First-principles data

[r2SCAN] CoAgAl₂ [P4/mmm] (remark: doubtful: it includes the strain energy of another functional's geometry): formation energy per atom = -0.31 eV atom⁻¹
[LDA] Ca₄Ag₂PbBi [R-3m] (remark: doubtful: it includes the strain energy of another functional's geometry): formation energy per atom = -0.57 eV atom⁻¹
[PBE] AuGaS₂ [P3m1]: formation energy per atom = -0.23 eV atom⁻¹
[rev-vdW-DF2] SnMoSe₂Te₂ [P-6m2]: formation energy per atom = -0.16 eV atom⁻¹
[PBE] Y3Sc4N7 [C2/m] (remark: doubtful: it includes the strain energy of another functional's geometry): formation energy per atom = -1.85 eV atom⁻¹
[SevenNet-l3i5+D3(BJ) (machine-learned potential)] Zr₂SiN₄ [Pm] (remark: doubtful: it relaxed to a cell whose proportions differ from the given one's by over 8%): formation energy per atom = -1.15 eV atom⁻¹
[AM05] BaPbZrNbO₆ [F-43m] (remark: doubtful: it includes the strain energy of another functional's geometry): formation energy per atom = -2.60 eV atom⁻¹
[MACE-MPA-0 (machine-learned potential)] Mo₃Re₇ [P3m1]: formation energy per atom = 0.14 eV atom⁻¹
[LDA] Cu₃Sc₂AlO₆ [C2/m]: formation energy per atom = -2.58 eV atom⁻¹
[SevenNet-l3i5 (machine-learned potential)] PtCu [P-6m2]: formation energy per atom = -0.14 eV atom⁻¹
[PBEsol] Ag₄SrSe₂I₂ [P4/mmm]: formation energy per atom = -0.55 eV atom⁻¹
[PBE+D3(BJ)] SbPN2Cl4 [Cm]: formation energy per atom = -0.37 eV atom⁻¹
[LDA] Al₅AsSb₄ [P4/mmm]: formation energy per atom = 0.15 eV atom⁻¹
[LDA] Sn2SeTe3 [P3m1]: formation energy per atom = -0.10 eV atom⁻¹
[LDA] TiTa8AlC6 [P-6m2] (remark: doubtful: it includes the strain energy of another functional's geometry): formation energy per atom = -0.63 eV atom⁻¹
[rev-vdW-DF2] YGe2SbTe5 [P3m1]: formation energy per atom = -0.47 eV atom⁻¹
[PBE+D3(BJ)] Na₂Cd₃Te₄ [P-43m]: formation energy per atom = -0.44 eV atom⁻¹
[PBEsol] Sc₂LuAlO₆ [P-6m2]: formation energy per atom = -3.35 eV atom⁻¹
[PBEsol] HfZr5N6 [P-6m2]: formation energy per atom = -1.93 eV atom⁻¹
[PBEsol] ZrCu [P-6m2]: formation energy per atom = 0.16 eV atom⁻¹
[PBEsol] Pt₃NiGeSi₃ [Pm]: formation energy per atom = -0.63 eV atom⁻¹
[PBEsol] MgCd2ZnS4 [Cm]: formation energy per atom = -0.85 eV atom⁻¹
[SevenNet-0 (machine-learned potential)] double perovskite Ba₂LiReO₆: formation energy per atom = -2.37 eV atom⁻¹
[PBEsol] Ag5NiSn2 [Pmm2]: formation energy per atom = -0.01 eV atom⁻¹